Formula; Symmetry; Theory; Result
Y2InSe; R-3m; r2SCAN+rVV10; "selenium electric field gradient (Vzz) -0.30 ×10²¹ V/m²; EFG asymmetry (Se) 0.00"
Co2MnS4; P4122; r2SCAN meta-GGA; "manganese electric field gradient (Vzz) -0.52 ×10²¹ V/m²; EFG asymmetry (Mn) 0.64; size of the Mn NMR quadrupolar coupling CQ 4.11 MHz; Mn NQR frequency ν_NQR (highest line) 1.16 MHz"